DFT results

We ran GGA-PBEsol on CeNiBC [#129] and found that its energy to promote an f electron to empty band states (Hubbard-I limit) is 0.5 eV.
When Cs2EuBr4 [#139] is calculated with GGA-PBEsol, the energy to promote an f electron to empty band states (Hubbard-I limit) is 2.8 eV.